Relaxed structures from a DFT study of (CH3)2NNH2 adsorbed on Ru(0001) precovered with 2.9 tmm per nm²

They can include metastable forms and reference structures, such as a clean host or a free molecule. Learned potentials proposed many of the starting structures, and made any amorphous part.

A slab (C14H26N2Ru64), relaxed in rev-vdW-DF2 with the first 32 atoms held:
106
Lattice="10.8425 0 0 -5.4212 9.3898 0 0 0 25" pbc="T T F"
Ru 0 1.565 6
Ru 2.711 1.565 6
Ru 5.421 1.565 6
Ru 8.132 1.565 6
Ru -1.355 3.912 6
Ru 1.355 3.912 6
Ru 4.066 3.912 6
Ru 6.777 3.912 6
Ru -2.711 6.26 6
Ru 0 6.26 6
Ru 2.711 6.26 6
Ru 5.421 6.26 6
Ru -4.066 8.607 6
Ru -1.355 8.607 6
Ru 1.355 8.607 6
Ru 4.066 8.607 6
Ru 1.355 0.783 8.138
Ru 4.066 0.783 8.138
Ru 6.777 0.783 8.138
Ru 9.487 0.783 8.138
Ru 0 3.13 8.138
Ru 2.711 3.13 8.138
Ru 5.421 3.13 8.138
Ru 8.132 3.13 8.138
Ru -1.355 5.477 8.138
Ru 1.355 5.477 8.138
Ru 4.066 5.477 8.138
Ru 6.777 5.477 8.138
Ru -2.711 7.825 8.138
Ru 0 7.825 8.138
Ru 2.711 7.825 8.138
Ru 5.421 7.825 8.138
Ru -0.001 1.572 10.262
Ru 2.716 1.567 10.258
Ru 5.42 1.569 10.258
Ru 8.139 1.566 10.256
Ru -1.349 3.893 10.253
Ru 1.354 3.907 10.279
Ru 4.071 3.906 10.261
Ru 6.785 3.906 10.277
Ru -2.715 6.268 10.257
Ru 0.016 6.269 10.251
Ru 2.722 6.265 10.279
Ru 5.424 6.263 10.283
Ru -4.063 8.603 10.277
Ru -1.35 8.609 10.274
Ru 1.363 8.605 10.278
Ru 4.07 8.613 10.257
Ru 1.345 0.799 12.3
Ru 6.786 0.793 12.299
Ru 1.389 5.473 12.307
Ru 4.069 5.47 12.307
Ru 6.754 5.451 12.322
Ru -1.346 5.555 12.322
Ru -2.728 7.833 12.308
Ru 0.024 7.837 12.304
Ru 4.058 0.741 12.358
Ru 9.487 0.806 12.377
Ru 2.698 3.125 12.365
Ru 5.43 3.112 12.361
Ru 0.004 3.191 12.374
Ru 8.123 3.188 12.356
Ru 2.709 7.822 12.38
Ru 5.429 7.825 12.37
C 8.146 4.161 14.331
C -0.161 4.044 14.407
C -1.394 4.844 14.408
C -1.337 6.28 14.431
C 9.493 0.584 14.533
C 4.002 0.738 14.525
C 4.047 2.184 14.507
C 5.322 2.872 14.503
C 2.821 2.957 14.521
C 5.343 7.806 14.54
C 4.079 8.517 14.522
H 7.295 4.822 14.605
C 2.821 7.791 14.552
H 0.717 4.625 14.739
H -2.242 6.828 14.732
H -0.402 6.75 14.765
H 4.897 0.242 14.922
H 3.07 0.298 14.904
H -0.435 1.03 14.947
H 6.161 2.257 14.857
H 1.946 2.424 14.912
H 8.071 3.227 14.913
H 2.921 3.967 14.942
H 2.885 6.764 14.932
H 5.307 6.777 14.915
H 8.585 1.033 14.957
H -0.224 3.102 14.975
H 5.317 3.872 14.959
H 1.975 8.345 14.977
H -4.657 8.367 14.962
H -2.943 5.723 16.697
N 5.99 5.318 17.101
H 4.758 7.007 17.188
H 7.008 3.488 17.255
N 7.153 6.14 17.263
H 5.252 3.399 17.548
H 3.935 5.441 17.479
C 6.155 4.005 17.716
C 4.849 6.024 17.666
H -3.369 6.1 18.249
H 6.335 4.083 18.812
H 4.95 6.17 18.765

A slab (C14H26N2Ru64), relaxed in rev-vdW-DF2 with the first 32 atoms held:
106
Lattice="10.8425 0 0 -5.4212 9.3898 0 0 0 25" pbc="T T F"
Ru 0 1.565 6
Ru 2.711 1.565 6
Ru 5.421 1.565 6
Ru 8.132 1.565 6
Ru -1.355 3.912 6
Ru 1.355 3.912 6
Ru 4.066 3.912 6
Ru 6.777 3.912 6
Ru -2.711 6.26 6
Ru 0 6.26 6
Ru 2.711 6.26 6
Ru 5.421 6.26 6
Ru -4.066 8.607 6
Ru -1.355 8.607 6
Ru 1.355 8.607 6
Ru 4.066 8.607 6
Ru 1.355 0.783 8.138
Ru 4.066 0.783 8.138
Ru 6.777 0.783 8.138
Ru 9.487 0.783 8.138
Ru 0 3.13 8.138
Ru 2.711 3.13 8.138
Ru 5.421 3.13 8.138
Ru 8.132 3.13 8.138
Ru -1.355 5.477 8.138
Ru 1.355 5.477 8.138
Ru 4.066 5.477 8.138
Ru 6.777 5.477 8.138
Ru -2.711 7.825 8.138
Ru 0 7.825 8.138
Ru 2.711 7.825 8.138
Ru 5.421 7.825 8.138
Ru -1.348 3.892 10.25
Ru 0.004 1.56 10.278
Ru 2.724 1.559 10.258
Ru 5.422 1.565 10.262
Ru 8.142 1.552 10.276
Ru 1.364 3.908 10.273
Ru 4.078 3.905 10.258
Ru 6.782 3.918 10.279
Ru -2.723 6.267 10.252
Ru 0.021 6.262 10.256
Ru 2.715 6.26 10.278
Ru 5.438 6.256 10.262
Ru -4.058 8.6 10.255
Ru -1.355 8.604 10.279
Ru 1.367 8.601 10.282
Ru 4.075 8.602 10.258
Ru 1.368 0.767 12.298
Ru 6.779 0.785 12.304
Ru 0.002 3.111 12.305
Ru 8.11 3.095 12.306
Ru -1.292 5.433 12.311
Ru 1.38 5.485 12.309
Ru 4.084 5.478 12.3
Ru -0.005 7.855 12.326
Ru 4.062 0.783 12.37
Ru 9.502 0.788 12.38
Ru 2.683 3.147 12.351
Ru 5.43 3.149 12.368
Ru 6.836 5.447 12.377
Ru -2.65 7.81 12.362
Ru 2.71 7.825 12.376
Ru 5.447 7.808 12.373
C -1.765 7.277 14.317
C -0.652 5.021 14.405
C 7.665 5.169 14.408
C -1.854 5.811 14.398
C 3.952 1.005 14.518
C 3.935 2.456 14.507
C 2.675 3.165 14.516
C 5.189 3.183 14.516
C 5.243 7.873 14.532
C 2.732 7.974 14.541
C 4.014 8.654 14.525
C 9.5 0.714 14.555
H -0.746 7.654 14.568
H -0.735 3.968 14.713
H 7.712 4.118 14.743
H 0.287 5.503 14.72
H 3.028 0.551 14.899
H 1.821 2.602 14.913
H 2.701 4.194 14.894
H 5.117 4.216 14.881
H 5.121 6.855 14.923
H -2.502 7.832 14.921
H 1.891 8.584 14.897
H 4.851 0.558 14.962
H -0.41 1.128 14.958
H 8.609 1.214 14.956
H 6.033 2.64 14.962
H 6.895 5.711 14.98
H 2.727 6.965 14.968
H -4.732 8.386 14.968
H 0.03 4.448 16.849
N 1.64 5.605 17.026
H 0.004 6.925 17.057
H 3.435 4.54 17.158
H 3.598 6.327 17.218
H 1.606 7.701 17.21
N 0.899 4.435 17.392
C 2.994 5.468 17.545
C 1.005 6.829 17.505
H 0.624 4.497 18.39
H 0.898 6.831 18.614
H 3.015 5.432 18.658

A slab (C14H26N2Ru64), relaxed in rev-vdW-DF2 with the first 32 atoms held:
106
Lattice="10.8425 0 0 -5.4212 9.3898 0 0 0 25" pbc="T T F"
Ru 0 1.565 6
Ru 2.711 1.565 6
Ru 5.421 1.565 6
Ru 8.132 1.565 6
Ru -1.355 3.912 6
Ru 1.355 3.912 6
Ru 4.066 3.912 6
Ru 6.777 3.912 6
Ru -2.711 6.26 6
Ru 0 6.26 6
Ru 2.711 6.26 6
Ru 5.421 6.26 6
Ru -4.066 8.607 6
Ru -1.355 8.607 6
Ru 1.355 8.607 6
Ru 4.066 8.607 6
Ru 1.355 0.783 8.138
Ru 4.066 0.783 8.138
Ru 6.777 0.783 8.138
Ru 9.487 0.783 8.138
Ru 0 3.13 8.138
Ru 2.711 3.13 8.138
Ru 5.421 3.13 8.138
Ru 8.132 3.13 8.138
Ru -1.355 5.477 8.138
Ru 1.355 5.477 8.138
Ru 4.066 5.477 8.138
Ru 6.777 5.477 8.138
Ru -2.711 7.825 8.138
Ru 0 7.825 8.138
Ru 2.711 7.825 8.138
Ru 5.421 7.825 8.138
Ru 5.43 1.555 10.248
Ru 0.012 1.546 10.266
Ru 2.715 1.561 10.259
Ru 8.14 1.559 10.26
Ru -1.365 3.911 10.267
Ru 1.367 3.919 10.265
Ru 4.065 3.905 10.256
Ru 6.794 3.922 10.286
Ru -2.707 6.253 10.263
Ru 0.001 6.256 10.256
Ru 2.721 6.251 10.262
Ru 5.431 6.252 10.277
Ru -4.076 8.602 10.282
Ru -1.347 8.611 10.256
Ru 1.353 8.606 10.255
Ru 4.075 8.609 10.272
Ru 4.107 0.838 12.348
Ru 0.004 3.127 12.284
Ru 5.423 3.146 12.287
Ru 4.077 5.44 12.291
Ru 6.776 5.498 12.345
Ru -2.707 7.816 12.29
Ru -0.052 7.833 12.348
Ru 2.713 7.814 12.292
Ru 1.396 0.734 12.368
Ru 6.807 0.734 12.351
Ru 9.529 0.829 12.357
Ru 2.662 3.148 12.358
Ru 8.082 3.131 12.367
Ru -1.332 5.434 12.352
Ru 1.396 5.539 12.357
Ru 5.396 7.773 12.372
C 4.154 1.363 14.447
C 1.794 0.575 14.498
C 7.199 0.563 14.468
C 9.552 1.328 14.468
C 2.746 1.663 14.467
C 8.144 1.653 14.469
C 2.312 3.029 14.495
C 7.674 3.016 14.499
H 4.227 5.229 14.541
C -0.937 5.254 14.474
C 1.461 6.052 14.478
C 0.038 6.318 14.467
C -0.432 7.677 14.467
N 5.443 7.51 14.554
H -0.628 2.16 14.744
H 4.785 2.229 14.695
H 2.067 6.935 14.736
H -1.496 7.775 14.726
H 2.232 8.99 14.747
H 6.612 3.117 14.755
H 1.269 3.178 14.798
H -0.551 4.276 14.785
H -4.746 8.257 14.811
H -3.131 9.024 14.787
H 9.795 0.422 15.037
H 4.435 0.471 15.005
H 6.284 0.761 15.023
H 2.998 3.712 14.998
H 8.297 3.732 15.03
H 1.776 5.176 15.042
H -1.882 5.507 14.962
H 4.546 7.721 15.025
H 0.2 8.383 15.001
H 0.899 0.782 15.092
N 5.977 6.255 15.079
C 4.849 5.412 15.442
H 5.222 4.446 15.805
H -3.174 7.143 15.98
H 4.217 5.883 16.228
C 6.81 6.516 16.256
H 7.19 5.554 16.628
H 6.238 7.015 17.066

A slab (C14H26N2Ru64), relaxed in rev-vdW-DF2 with the first 32 atoms held:
106
Lattice="10.8425 0 0 -5.4212 9.3898 0 0 0 25" pbc="T T F"
Ru 0 1.565 6
Ru 2.711 1.565 6
Ru 5.421 1.565 6
Ru 8.132 1.565 6
Ru -1.355 3.912 6
Ru 1.355 3.912 6
Ru 4.066 3.912 6
Ru 6.777 3.912 6
Ru -2.711 6.26 6
Ru 0 6.26 6
Ru 2.711 6.26 6
Ru 5.421 6.26 6
Ru -4.066 8.607 6
Ru -1.355 8.607 6
Ru 1.355 8.607 6
Ru 4.066 8.607 6
Ru 1.355 0.783 8.138
Ru 4.066 0.783 8.138
Ru 6.777 0.783 8.138
Ru 9.487 0.783 8.138
Ru 0 3.13 8.138
Ru 2.711 3.13 8.138
Ru 5.421 3.13 8.138
Ru 8.132 3.13 8.138
Ru -1.355 5.477 8.138
Ru 1.355 5.477 8.138
Ru 4.066 5.477 8.138
Ru 6.777 5.477 8.138
Ru -2.711 7.825 8.138
Ru 0 7.825 8.138
Ru 2.711 7.825 8.138
Ru 5.421 7.825 8.138
Ru 2.72 1.565 10.248
Ru -0.005 6.253 10.242
Ru 1.356 8.612 10.25
Ru 8.129 1.549 10.263
Ru 0.009 1.56 10.252
Ru 5.437 1.562 10.3
Ru -1.346 3.912 10.271
Ru 1.362 3.905 10.275
Ru 4.075 3.909 10.274
Ru 6.773 3.907 10.291
Ru 5.422 6.242 10.259
Ru -2.703 6.252 10.259
Ru 2.721 6.256 10.271
Ru -4.049 8.608 10.271
Ru -1.358 8.61 10.254
Ru 4.076 8.617 10.251
Ru 4.046 0.771 12.3
Ru 9.471 0.857 12.335
Ru 2.739 3.126 12.304
Ru 8.122 3.09 12.312
Ru 4.047 5.447 12.3
Ru 1.346 5.498 12.322
Ru 0.027 7.743 12.307
Ru 2.798 7.827 12.349
Ru 5.417 7.825 12.284
Ru 6.759 0.706 12.394
Ru 1.346 0.772 12.352
Ru 5.404 3.114 12.404
Ru 0.068 3.163 12.352
Ru -1.408 5.436 12.364
Ru 6.723 5.525 12.355
Ru -2.673 7.836 12.372
C 0.859 7.035 14.207
C 9.496 1.651 14.373
C 0.081 1.947 14.441
H 1.315 6.009 14.357
C 1.85 8.101 14.404
C 6.723 0.074 14.517
C 1.006 0.832 14.48
C 0.593 3.282 14.473
C -1.88 5.335 14.475
C 6.554 5.981 14.463
C -2.894 6.373 14.479
C 3.225 7.731 14.516
C -2.54 7.766 14.547
H 5.553 1.809 14.559
H 8.843 2.516 14.593
N 5.307 2.805 14.618
H 1.666 3.346 14.69
H 5.849 6.781 14.74
H -2.279 4.361 14.787
H 3.866 4.885 14.841
H 3.416 6.708 14.838
H -4.878 9.292 14.832
H 5.689 0.01 14.894
H -0.009 7.093 14.872
H -1.536 7.991 14.909
H 3.953 8.446 14.897
H 9.187 0.805 14.993
H 1.965 1.046 14.963
H -0.006 4.049 14.957
H 6.339 5.061 15.009
H -0.978 5.584 15.043
H -3.292 8.395 15.011
H 7.313 0.757 15.142
H 6.077 3.258 15.147
N 4.071 2.895 15.366
C 3.857 4.274 15.759
H 4.213 0.963 16.196
H 2.874 4.367 16.242
C 4.104 2.006 16.524
H 4.637 4.646 16.458
H 3.15 2.1 17.061
H 4.934 2.254 17.223

A slab (C14H26N2Ru64), relaxed in rev-vdW-DF2 with the first 32 atoms held:
106
Lattice="10.8425 0 0 -5.4212 9.3898 0 0 0 25" pbc="T T F"
Ru 0 1.565 6
Ru 2.711 1.565 6
Ru 5.421 1.565 6
Ru 8.132 1.565 6
Ru -1.355 3.912 6
Ru 1.355 3.912 6
Ru 4.066 3.912 6
Ru 6.777 3.912 6
Ru -2.711 6.26 6
Ru 0 6.26 6
Ru 2.711 6.26 6
Ru 5.421 6.26 6
Ru -4.066 8.607 6
Ru -1.355 8.607 6
Ru 1.355 8.607 6
Ru 4.066 8.607 6
Ru 1.355 0.783 8.138
Ru 4.066 0.783 8.138
Ru 6.777 0.783 8.138
Ru 9.487 0.783 8.138
Ru 0 3.13 8.138
Ru 2.711 3.13 8.138
Ru 5.421 3.13 8.138
Ru 8.132 3.13 8.138
Ru -1.355 5.477 8.138
Ru 1.355 5.477 8.138
Ru 4.066 5.477 8.138
Ru 6.777 5.477 8.138
Ru -2.711 7.825 8.138
Ru 0 7.825 8.138
Ru 2.711 7.825 8.138
Ru 5.421 7.825 8.138
Ru 2.709 1.552 10.247
Ru 1.366 3.91 10.25
Ru 2.712 6.272 10.247
Ru 0.001 1.543 10.268
Ru 5.433 1.557 10.26
Ru 8.134 1.557 10.266
Ru -1.355 3.911 10.264
Ru 4.071 3.916 10.263
Ru 6.792 3.918 10.3
Ru -2.719 6.253 10.269
Ru 0.007 6.265 10.259
Ru 5.429 6.258 10.274
Ru -4.059 8.604 10.251
Ru -1.339 8.605 10.271
Ru 1.361 8.608 10.264
Ru 4.067 8.612 10.296
Ru 4.057 0.737 12.35
Ru 0.013 3.115 12.277
Ru 2.793 3.145 12.308
Ru 5.406 3.16 12.31
Ru 1.317 5.417 12.331
Ru -1.38 5.5 12.287
Ru 4.058 5.479 12.282
Ru -2.697 7.811 12.282
Ru 1.359 0.837 12.354
Ru 6.776 0.822 12.373
Ru 9.488 0.794 12.392
Ru 8.177 3.169 12.363
Ru 6.742 5.493 12.378
Ru -0.017 7.802 12.369
Ru 2.705 7.775 12.368
Ru 5.459 7.819 12.351
C 3.586 3.078 14.327
C 1.546 1.563 14.409
C 2.986 1.758 14.406
C 0.916 5.238 14.449
C 3.82 0.602 14.497
C 9.405 0.999 14.548
C 6.925 1.238 14.486
C 8.237 1.845 14.494
H 4.682 3.062 14.504
C 8.357 3.278 14.521
C 1.169 6.654 14.458
C 2.528 7.183 14.463
C 0.048 7.55 14.514
N 5.636 7.514 14.488
H 0.978 2.479 14.633
H -0.114 4.973 14.721
H 3.233 6.387 14.749
H -2.667 7.261 14.721
H 6.156 1.93 14.842
N 6.357 6.275 14.849
H 4.674 7.439 14.839
H -2.125 9.087 14.812
H -1.533 3.668 14.893
H 7.485 3.81 14.903
H 3.129 3.87 14.924
H -0.849 7.08 14.916
H 9.224 0.026 15.011
H 6.894 0.287 15.026
H 4.77 0.738 15.001
H -0.578 1.498 14.985
H 1.642 4.602 14.954
H -4.767 8.312 14.969
H 0.246 8.513 14.97
H 1.222 0.744 15.072
H 2.645 8.075 15.095
H 4.626 5.181 15.334
C -3.219 6.664 15.461
H -2.636 5.761 15.68
C 5.557 5.505 15.808
H 6.124 4.611 16.1
H -3.374 7.245 16.394
H 5.331 6.1 16.716

A slab (C14H26N2Ru64), relaxed in rev-vdW-DF2 with the first 32 atoms held:
106
Lattice="10.8425 0 0 -5.4212 9.3898 0 0 0 25" pbc="T T F"
Ru 0 1.565 6
Ru 2.711 1.565 6
Ru 5.421 1.565 6
Ru 8.132 1.565 6
Ru -1.355 3.912 6
Ru 1.355 3.912 6
Ru 4.066 3.912 6
Ru 6.777 3.912 6
Ru -2.711 6.26 6
Ru 0 6.26 6
Ru 2.711 6.26 6
Ru 5.421 6.26 6
Ru -4.066 8.607 6
Ru -1.355 8.607 6
Ru 1.355 8.607 6
Ru 4.066 8.607 6
Ru 1.355 0.783 8.138
Ru 4.066 0.783 8.138
Ru 6.777 0.783 8.138
Ru 9.487 0.783 8.138
Ru 0 3.13 8.138
Ru 2.711 3.13 8.138
Ru 5.421 3.13 8.138
Ru 8.132 3.13 8.138
Ru -1.355 5.477 8.138
Ru 1.355 5.477 8.138
Ru 4.066 5.477 8.138
Ru 6.777 5.477 8.138
Ru -2.711 7.825 8.138
Ru 0 7.825 8.138
Ru 2.711 7.825 8.138
Ru 5.421 7.825 8.138
Ru 2.722 1.564 10.249
Ru -0.007 1.559 10.257
Ru 5.414 1.566 10.255
Ru 8.146 1.57 10.261
Ru -1.351 3.902 10.25
Ru 1.355 3.91 10.284
Ru 4.074 3.904 10.254
Ru 6.786 3.915 10.301
Ru -2.717 6.253 10.266
Ru 0.011 6.263 10.253
Ru 2.711 6.261 10.252
Ru 5.429 6.259 10.278
Ru -4.057 8.604 10.268
Ru -1.347 8.611 10.279
Ru 1.366 8.594 10.258
Ru 4.072 8.6 10.298
Ru 1.348 0.783 12.293
Ru 6.776 0.785 12.284
Ru 2.732 3.179 12.34
Ru -1.36 5.504 12.29
Ru 1.293 5.471 12.344
Ru 4.077 5.456 12.292
Ru 6.755 5.492 12.349
Ru -2.685 7.792 12.291
Ru 3.997 0.772 12.364
Ru 9.43 0.765 12.365
Ru 0.024 3.075 12.351
Ru 5.455 3.089 12.352
Ru 8.16 3.19 12.368
Ru 2.741 7.772 12.37
Ru 5.482 7.83 12.373
Ru 0.006 7.881 12.354
C 3.081 3.445 14.444
C 0.815 5.688 14.434
C 3.55 0.99 14.483
C 9.021 0.986 14.474
C 4.026 2.357 14.456
C 9.439 2.369 14.468
C 0.01 2.65 14.466
C 5.433 2.671 14.472
C 8.483 3.451 14.501
C 1.259 7.059 14.453
C 2.675 7.343 14.497
H -2.579 7.591 14.548
C 0.293 8.119 14.482
N 5.687 7.64 14.552
H 2.483 0.901 14.742
H 0.625 1.78 14.742
H 3.531 4.417 14.697
H -0.253 5.574 14.676
H 7.971 0.828 14.756
H 6.088 1.849 14.787
H -1.926 4.423 14.766
H 3.242 6.446 14.793
H 4.715 7.435 14.804
H 0.689 9.096 14.784
H 9.689 0.328 15.045
H 2.156 3.258 14.987
H 7.557 3.253 15.037
H 0.292 3.545 15.019
H 5.685 3.62 14.954
H 1.444 5.002 15.002
H -0.641 7.87 14.991
H -4.901 8.52 15.032
H 4.158 0.291 15.057
N 6.516 6.555 15.073
H 2.937 8.224 15.09
C -3.039 7.123 15.442
H -2.377 6.322 15.792
H 4.906 5.525 15.977
H -3.143 7.892 16.239
C 5.878 5.958 16.251
H 6.525 5.15 16.62
H 5.73 6.702 17.061
